First-principles data

monoclinic ZrGeSi₂O₈ in C2/m, No. 12, (001)-plane biaxial strain: +0.8% by PBE -> theoretical minimum direct band gap 2.986 eV
trigonal Al₄TeSe₂S in P3m1, No. 156 by PBE+D3(BJ) -> ρ_calc 3.511 g/cm^3, average nearest-neighbour interatomic distance 2.473 Å, cell length a 3.772 Å, length of lattice vector c 16.34 Å, avg. NN distance at the Al site (4 neighbors) 2.499 Å
tetragonal AsF₅ (arsenic(V) fluoride) in I4/m, No. 87, pressurized to 0.5 GPa by PBE+D3(BJ) -> relative volume change -3.827 %
CaMgNb2P4 in P4/mmm by MACE-MPA-0 (machine-learned potential) -> frequency of the lowest Γ-point optical mode (negative values denote imaginary frequencies) -86.21 cm⁻¹
monoclinic In₂SiGeO₇ in Cm, No. 8, -1.6% strain applied along the [001] axis by PBEsol -> average volume per atom 12.4 Å³/atom
NaFe5F12 in Cmmm by r2SCAN -> magnetic moment 0.25 μB per atom
orthorhombic GeAl in Cmmm, No. 65 by r2SCAN (remark: doubtful: it includes the strain energy of another functional's geometry) -> formation energy from the elements 0.32 eV per atom
CuClBr, nanosheet by PBE -> density of electronic states g(E) within roughly 0.2 eV on either side of the Fermi level 1.144 states/eV per atom, DOS spin polarization near EF -75.25 %, maximum site-projected spin moment 0.457 Bohr magnetons
ScHfCo4 in F-43m by r2SCAN -> theoretical bandgap 0.00 eV
trigonal RuRhCo₂ in P3m1, No. 156, (0001)-plane biaxial strain: -0.75% by rSCAN -> magnetic moment 0.88 μB per atom
HfWCN in P3m1 by PBEsol -> density of electronic states g(E) within roughly 0.2 eV on either side of the Fermi level 0.364 states/eV per atom, mean Fermi velocity ⟨vF⟩ 3.669 10⁵ m/s
orthorhombic InB₂AlP₄ in Amm2, No. 38, +2% strain applied along the [001] axis by r2SCAN -> theoretical bandgap 0.54 eV
trigonal GeBiGa₃Te₇ in P3m1, No. 156 by rVV10 -> average volume per atom 30.0 Å³/atom
orthorhombic MgMnSSe in Pmm2, No. 25 by TPSS (remark: not the ground state) -> hole effective mass (harmonic mean over directions) 0.481 m0, maximum site-projected spin moment 4.363 Bohr magnetons
tetragonal Ni₂Zn₂SbAs in P4mm, No. 99 by SevenNet-l3i5 (machine-learned potential) -> formation energy from the elements -0.15 eV per atom
orthorhombic CuCd₂ZnO₄ in Amm2, No. 38 by PBEsol -> magnetic moment 0.12 μB per atom